Ru (0001), bare, RuO4 adsorbed on a full inhibitor layer of butyltrihydroxysilane (bound by Si(nBu)(OH)3 → SiC4H11O3* + ½ H2; 5.1 per nm²), less one molecule per cell,, 1.57 nm² periodic slab model by optB88-vdW//r2SCAN+rVV10 (remark: not checked against measurements; the adsorbed precursor is ionized, so this holds only at about one per cell; the reference layer relaxed to a lower form) -> molecular adsorption energy (negative if bound) -1.21 eV
amorphous HfO$_2$ surface with an OH density of 6.7 nm⁻², reaction Hf(NMe2)4 → HfC8H24N4(H)* (in which the surface's O-H bond parts, with what it took from the surface in brackets; Hf(NMe2)4 = tetrakis(dimethylamido)hafnium) at a full inhibitor layer of benzotriazole (bound by benzotriazole + OH* → C6H4N3* + H2O; 4.2 per nm²), 1.19 nm² periodic slab model by r2SCAN+rVV10 (remark: not checked against measurements; a product has no bond to the surface, and might desorb; includes a rearrangement of the surface; one patch of a glass that a learned potential made; other bonds change too; the inhibitors move aside, over an unknown barrier) -> reaction energy (from the separated reactants to the adsorbed products) -1.03 eV
Cu (111), bare, reaction [C4H9S]* + Si(OH)(OtBu)3 → OH* + [C4H9S]Si(OtBu)3 (Si(OH)(OtBu)3 = tris(tert-butoxy)(hydroxy)silane) at a full inhibitor layer of butanethiol (bound by BuSH → C4H9S* + ½ H2; 6.1 per nm²), at a gas pressure of 10 Pa, in a 1.48 nm² simulation cell by transition-state theory on r2SCAN+rVV10 (remark: not checked against measurements; a surface atom is drawn up, over an unknown barrier; an inhibitor lifts off the surface, over an unknown barrier; from a constrained structure, not a true saddle; with estimated vibrations) -> log10 of the prefactor of the reaction from the adsorbed state in s⁻¹ (250 °C) 14.1, log10 of the rate constant of the reaction from the adsorbed state in s⁻¹ (250 °C) -34.5
W (110), bare, HfCl4 adsorbed on a full inhibitor layer of phenylphosphonic acid (bound by PhPO3H2 → PC6H6O3* + ½ H2; 2.0 per nm²), 1.48 nm² periodic slab model by rev-vdW-DF2//r2SCAN+rVV10 (remark: not checked against measurements) -> molecular adsorption energy (negative if bound) -1.14 eV
pristine TiN(100), tricarbonyl(trimethylenemethane)ruthenium adsorbed on a full inhibitor layer of methanesulfonic acid (bound by MeSO3H → CH3SO3* + ½ H2; 5.6 per nm²), less one molecule per cell,, 1.78 nm² periodic slab model by r2SCAN+rVV10 (remark: its electronic state is in doubt) -> shortest distance from the molecule's H to an inhibitor's O 2.19 Å, height of the precursor's Ru above the undisturbed layer's top heavy atom 2.1 Å, net Bader charge of the adsorbed molecule 0.00 e
amorphous SiO$_2$ surface with an OH density of 4.1 nm⁻², dicarbonyl(methylcyclopentadienyl)(nitrosyl)molybdenum adsorbed on a full inhibitor layer of bis(dimethylamino)dimethylsilane (bound by SiMe2(NMe2)2 + H* → SiC4H12N* + C2H7N; 2.1 per nm²), 1.45 nm² periodic slab model by r2SCAN+rVV10 (remark: one patch of a glass that a learned potential made; the slab has a lower form) -> shortest distance from the molecule's H to the surface's Si 3.08 Å, height of the precursor's Mo above the undisturbed layer's top heavy atom 1.5 Å, net Bader charge of the adsorbed molecule -0.01 e